DFT results

* C on Si's site with added H near the interface of Si3N4 on Si(001), 3.8 Å into the Si from interface 1: r²SCAN (remark: one site in one model; this method missed its lab check) C–H bond length in charge state +1 1.104 Å, carbon–hydrogen harmonic stretching wavenumber, charge state +1 2926 cm⁻¹, anharmonically corrected C-H stretching frequency, q = +1 2782 cm⁻¹, harmonic C-D bond-stretching wavenumber, charge state q = +1 2148 cm⁻¹, anharmonic C-D stretch wavenumber at charge state +1 2070 cm⁻¹